DFT results

Within DD-PBE0 on HSE06 geometries, C on Al's site next to Ca on Al's site in α-Al2O3 (R-3c) (charge -3, spin 1/2, about C1 symmetry, nucleus: O with 1 C at 1.41 Å, 2 Al at 1.85 to 1.92 Å and 1 Ca at 2.12 Å, 1.41 Å from the atom with the most spin) is found to have a Fermi contact hyperfine coupling a_iso of ¹⁷O of -17.0 MHz, an electron–nuclear dipolar coupling constant T for ¹⁷O (A∥ = A_iso + 2T) of -11.2 MHz, an e²qQ/h for ¹⁷O of -7.82 MHz and an integrated spin magnetization in the atom's Voronoi volume of 0.060 electrons.
Al on Hf's site next to Sc on Hf's site in HfO2 (Pca21) (charge -1, spin 1/2, about C1 symmetry, nucleus: O with 1 Al at 1.99 Å and 2 Hf at 2.05 to 2.17 Å, 2.32 Å from the atom with the most spin) was studied in r2SCAN on HSE06 geometries (remark: this charge is never the stable one; the electron may be partly the host's own; in a test radical the isotropic part was over 25% off the all-electron value), where its Fermi contact hyperfine coupling a_iso of ¹⁷O equals -51.5 MHz and its electron–nuclear dipolar coupling constant T for ¹⁷O (A∥ = A_iso + 2T) equals -35.6 MHz.
Au on Hf's site in HfZrO4 (Pc) (polar orthorhombic phase, Hf and Zr in alternate (001) planes, charge -2, spin 1/2, about C1 symmetry, nucleus: O with 2 Zr at 2.13 to 2.19 Å, 1 Hf at 2.20 Å and 1 Au at 2.22 Å, 2.22 Å from the atom with the most spin) was studied in r2SCAN on HSE06 geometries (remark: in a test radical the isotropic part was over 25% off the all-electron value), where its Fermi contact hyperfine coupling a_iso of ¹⁷O equals -65.3 MHz and its electron–nuclear dipolar coupling constant T for ¹⁷O (A∥ = A_iso + 2T) equals -15.0 MHz.
Hf on Si's site next to Hf on Si's site in alpha-quartz SiO2 (P3221) (charge -1, spin 1/2, about C1 symmetry, nucleus: O with 1 Si at 1.59 Å and 1 Hf at 1.96 Å, 4.62 Å from the atom with the most spin) was studied in r2SCAN on HSE06 geometries (remark: in a test radical the isotropic part was over 25% off the all-electron value), where its Fermi contact hyperfine coupling a_iso of ¹⁷O equals -25.0 MHz and its electron–nuclear dipolar coupling constant T for ¹⁷O (A∥ = A_iso + 2T) equals -3.45 MHz.
Within HSE06, a V_{Mg}-Ti_{Mg} pair in rock-salt MgO (charge -1, spin 1/2, about Cs symmetry, nucleus: O with 1 Ti at 2.10 Å and 5 Mg at 2.11 to 2.12 Å, 2.1 Å from the atom with the most spin, mean of 2 alike) is found to have a Fermi contact hyperfine coupling a_iso of ¹⁷O of 0.64 MHz, an electron–nuclear dipolar coupling constant T for ¹⁷O (A∥ = A_iso + 2T) of -3.81 MHz, an e²qQ/h for ¹⁷O of 0.80 MHz, an asymmetry parameter η of 0.79, an integrated spin magnetization in the atom's Voronoi volume of 0.027 electrons and a p-projected spin magnetization within the atom's PAW sphere of 0.009 electrons.
Within PBEsol on HSE06 geometries, Mo_{Zr} in monoclinic ZrO2 (P21/c, no. 14) (charge -1, spin 3/2, about C1 symmetry, nucleus: O with 3 Zr at 2.14 to 2.25 Å and 1 Mo at 2.16 Å, 2.16 Å from the atom with the most spin) is found to have a Fermi contact hyperfine coupling a_iso of ¹⁷O of 1.64 MHz, an electron–nuclear dipolar coupling constant T for ¹⁷O (A∥ = A_iso + 2T) of 1.12 MHz, an e²qQ/h for ¹⁷O of -1.66 MHz and an integrated spin magnetization in the atom's Voronoi volume of 0.065 electrons.